DFT results

r²SCAN predicts that the Ni-Cu-Al compound Ni$_6$Cu$_5$Al (Immm, #71) has an average volume of nickel atoms by Bader partitioning of 11.9 Å^3, an average volume of copper atoms by Bader partitioning of 11.1 Å^3 and an average volume of aluminum atoms by Bader partitioning of 5.2 Å^3.
r²SCAN predicts that the rubidium iron neptunium nitride RbFeNpN$_3$ (P$\bar{1}$, #2) has an average volume of rubidium atoms by Bader partitioning of 27.0 Å^3, an average volume of iron atoms by Bader partitioning of 10.3 Å^3, an average volume of neptunium atoms by Bader partitioning of 17.6 Å^3 and an average volume of nitrogen atoms by Bader partitioning of 17.2 Å^3.
r²SCAN predicts that the Ca-Cu-Zn compound Ca$_2$CuZn$_3$ (Fmmm, #69) has an average volume of calcium atoms by Bader partitioning of 14.6 Å^3, an average volume of copper atoms by Bader partitioning of 23.9 Å^3 and an average volume of zinc atoms by Bader partitioning of 24.6 Å^3.
r²SCAN predicts that the La-Zr-Ag compound La$_2$ZrAg (P4/mmm, #123) has an average volume of lanthanum atoms by Bader partitioning of 26.7 Å^3, an average volume of zirconium atoms by Bader partitioning of 32.7 Å^3 and an average volume of silver atoms by Bader partitioning of 28.6 Å^3.